Calculated properties

Ir (Fm-3m, no. 225), foreign Ag atom on the (111) crystal face, fcc-site adsorption of atomic Ag on the terrace, line density 1 per 8.1 Å of step, non-reconstructed (332) vicinal face with close-packed B steps (triangular risers), 12.5 Å terrace width / PBEsol (remark: converged only to about 0.04 eV) / change in the work function from the clean surface's: -0.62 eV
Al (Fm-3m), solute Si on the (111) surface, unreconstructed, with the B step (close-packed, with a triangular microfacet), on the vicinal (332) surface with terraces 13.1 Å wide, one Si per 8.5 Å of step, with Si as an adatom on the terrace, in an hcp hollow / PBEsol (remark: converged only to about 0.04 eV) / change in the work function from the clean surface's: 0.18 eV
W (Im-3m, no. 229), foreign Mo atom on the (110) crystal face, unreconstructed vicinal (5 4 -1) surface, steps along [1-11], terrace width 11.6 Å, one Mo per 8.2 Å of step length, Mo substituting for a surface-layer W atom in the middle of the terrace / PBEsol (remark: converged only to about 0.04 eV) / change in the work function from the clean surface's: -0.02 eV
Cu (Fm-3m, no. 225), foreign Ge atom on the (111) crystal face, Ge substituting for a surface-layer Cu atom at the foot of the close-packed B-type step (triangular microfacet) on unreconstructed vicinal (332), terrace width 11.7 Å, one Ge per 7.6 Å of step / PBEsol (remark: converged only to about 0.04 eV) / change in the work function from the clean surface's: 0.07 eV
Rh (Fm-3m, no. 225), foreign Cu atom on the (111) crystal face, surface: vicinal (332) (unreconstructed), step: B (close-packed, triangular microfacet), terrace width: 12.3 Å, line density: 1 Cu/8.0 Å of step, site: substitutional Cu_Rh (top layer, mid-terrace) / PBEsol (remark: converged only to about 0.04 eV) / change in the work function from the clean surface's: 0.05 eV
NiAl intermetallic (Pm-3m, no. 221), adsorbed H* on the (110) facet, unreconstructed vicinal (5 4 -1) surface, steps along [1-11], 10.5 Å terraces, one H per 9.9 Å of step, H at the step bonded to 1 step-edge Ni and 1 step-edge Al / PBEsol (remark: converged only to about 0.04 eV) / change in the work function from the clean surface's: 0.07 eV
Mo (Im-3m), solute Zn on the (110) surface, unreconstructed, with the step along [1-11], on the vicinal (5 4 -1) surface with terraces 11.5 Å wide, one Zn per 8.1 Å of step, with Zn in place of a top-layer Mo atom at the step's foot / PBEsol (remark: converged only to about 0.04 eV) / change in the work function from the clean surface's: 0.00 eV